First-principles data

Formula & Space group & Case & Method & Remark & Result \\
\hline
Hg₂Sn₂STe₃ & Pmmm & - & rSCAN & doubtful: it includes the strain energy of another functional's geometry & E_form -0.18 eV per atom \\
Ni₂CuAl₃ & P3m1 & - & GGA-PBEsol & without LO-TO splitting & highest optical phonon frequency at Γ 365 cm-1 \\
La₂Hf₂O₅Se₂ & I4/mmm & - & r²SCAN & - & calculated lowest direct bandgap 2.284 eV \\
GaAl5P5Sb & P3m1 & - & r²SCAN & - & E_form -0.58 eV per atom \\
Ag₂InAsS₄ & Ama2 & - & AM05 & doubtful: it includes the strain energy of another functional's geometry & E_form -0.16 eV per atom \\
Hg₃ZnS₂Se₂ & Cmm2 & under uniaxial strain of -3% in the [100] direction & r²SCANh & - & calculated lowest direct bandgap 0.532 eV \\
LuRu & Pm-3m & on the lattice of ScRu & PET-OMat-S (machine-learned potential) & - & polycrystalline shear modulus in the Voigt-Reuss-Hill approximation 67.14 GPa; isotropic Young's modulus in the Voigt–Reuss–Hill (VRH) scheme 180.7 GPa; elastic constant C11 312.1 GPa; elastic constant C12 136.5 GPa; elastic constant C44 56.06 GPa; νH 0.346 \\
TiRuNi₃Co₃ & Amm2 & - & GGA-PBEsol & - & density of states within about 0.2 eV of the Fermi energy 1.329 states/eV per atom; electron spin polarization in an energy window around EF -48.20 %; largest local magnetic moment (spin contribution) 1.505 Bohr magnetons \\